Compound & Symmetry & Theory & Remark & m$_{h}$* (harmonic average over directions) [m₀] \\
\hline
ordered MgIn$_{0.5}$Ga$_{1.5}$O$_{4}$ & R-3m, #166 & r2SCAN & doubtful: two programs disagree under PBEsol & 1.558 \\
Mg$_{3}$PI$_{3}$ & Pm, #6 & PBEsol+D3(BJ) & doubtful & 0.622 \\
CuZnVO$_{4}$ & Cmcm, #63 & PBEsol & doubtful & 3.474 \\
KRbS & P4$_{2}$/mmc, #131 & PBEsol+D3 & - & 2.268 \\
CdSnSeTe & R3m & WC & - & 0.307 \\
ordered Al$_{0.75}$In$_{0.25}$OCl & Fmm2, #42 & HLE17 & doubtful & 3.253 \\
BeZnGeSiAs$_{4}$ & I-4, #82 & LDA & - & 0.148 \\
CsRbLi$_{4}$Cl$_{6}$ & C2/m, #12 & OFR2 & - & 1.220 \\
Pb2AlTaO6 & Fm-3m & LDA & - & 0.431 \\
Mg4HgTe5 & R3m & r2SCAN+D3(BJ)-ATM & - & 0.274 \\
RbAgSb2S4 & C2 & MS2 & - & 0.585 \\
SrCa$_{2}$As$_{2}$ & P-3m1, #164 & mBEEF & - & 0.679 \\
CsRbTe & P4/nmm, #129 & PBEsol+D3(BJ)-ATM & doubtful & 1.889 \\
Pb3CaTe4 & Cmmm & r2SCAN & doubtful & 0.139 \\
AgMnInS$_{3}$ & P1, #1 & PBEsol & doubtful & 0.571 \\
ordered In$_{0.25}$Ga$_{0.25}$Al$_{0.5}$Sb & P-4m2, #115 & PBEsol+D3 & - & 0.105 \\